DFT results

Compound  Symmetry  System  Functional  Volume per atom [Å³ per atom]
Ta4Nb3C7  R3m  -1% biaxial strain in the (0001) plane  PET-OMat-S (machine-learned potential)  11.2